Simulation summary

r2SCAN+rVV10 run on C9H6O [P2_12_12_1, no. 19] finished: mean Bader effective charge QB of H = 0.09 e
r2SCAN meta-GGA run on Ce5Cr2S12 [C2/m, no. 12] finished: mean Bader effective charge QB of Ce = 1.98 e, mean Bader effective charge QB of Cr = 1.43 e, mean Bader effective charge QB of S = -1.06 e
r2SCAN+rVV10 run on K2Cr2UTe6 [C2/m, no. 12] finished: mean Bader effective charge QB of K = 0.79 e, mean Bader effective charge QB of Cr = 1.04 e, mean Bader effective charge QB of U = 1.76 e, mean Bader effective charge QB of Te = -0.91 e
r2SCAN meta-GGA run on Fr2YbAgF6 [Fm-3m] finished: mean Bader effective charge QB of Fr = 0.93 e, mean Bader effective charge QB of Ag = 0.80 e, mean Bader effective charge QB of Yb = 2.27 e, mean Bader effective charge QB of F = -0.82 e
r2SCAN meta-GGA run on LiCe5S8 [I-4] finished: mean Bader effective charge QB of Li = 0.92 e, mean Bader effective charge QB of Ce = 1.87 e, mean Bader effective charge QB of S = -1.28 e
r2SCAN meta-GGA run on Y2CoZn16 [R3m, no. 160] finished: mean Bader effective charge QB of Y = 1.63 e, mean Bader effective charge QB of Co = -0.16 e, mean Bader effective charge QB of Zn = -0.19 e
r2SCAN meta-GGA run on Ca2CoSn2 [C2/m, no. 12] finished: mean Bader effective charge QB of Ca = 1.36 e, mean Bader effective charge QB of Co = -0.41 e, mean Bader effective charge QB of Sn = -1.16 e
r2SCAN meta-GGA run on Yb4Rh7Ge6 [Im-3m] finished: mean Bader effective charge QB of Yb = 1.53 e, mean Bader effective charge QB of Rh = -0.71 e, mean Bader effective charge QB of Ge = -0.19 e
r2SCAN meta-GGA run on Ca3Ce2NpN6 [C2/m, no. 12] finished: mean Bader effective charge QB of Ca = 1.46 e, mean Bader effective charge QB of Ce = 1.97 e, mean Bader effective charge QB of Np = 2.10 e, mean Bader effective charge QB of N = -1.74 e
r2SCAN meta-GGA run on Ni2Pd3 [C2/c, no. 15] finished: mean Bader effective charge QB of Ni = 0.30 e, mean Bader effective charge QB of Pd = -0.20 e
r2SCAN+rVV10 run on C18H14Te [C2/c, no. 15] finished: mean Bader effective charge QB of C = -0.07 e, mean Bader effective charge QB of H = 0.03 e
r2SCAN meta-GGA run on CeGeOS2 [P2_1/m, no. 11] finished: mean Bader effective charge QB of Ce = 2.19 e, mean Bader effective charge QB of Ge = 0.92 e, mean Bader effective charge QB of O = -1.21 e, mean Bader effective charge QB of S = -0.95 e
r2SCAN meta-GGA run on Ce3NiGe2 [Pnma, no. 62] finished: mean Bader effective charge QB of Ce = 1.26 e, mean Bader effective charge QB of Ni = -0.75 e, mean Bader effective charge QB of Ge = -1.52 e
r2SCAN+rVV10 run on Rb2UPuSe4 [P2/m, no. 10] finished: mean Bader effective charge QB of Rb = 0.79 e, mean Bader effective charge QB of U = 1.87 e, mean Bader effective charge QB of Pu = 1.69 e, mean Bader effective charge QB of Se = -1.28 e
r2SCAN+rVV10 run on Na2MgPaTe4 [P2/m, no. 10] finished: mean Bader effective charge QB of Na = 0.85 e, mean Bader effective charge QB of Mg = 1.65 e, mean Bader effective charge QB of Pa = 1.93 e, mean Bader effective charge QB of Te = -1.32 e
r2SCAN meta-GGA run on La5Ag [Cm, no. 8] finished: mean Bader effective charge QB of La = 0.29 e, mean Bader effective charge QB of Ag = -1.46 e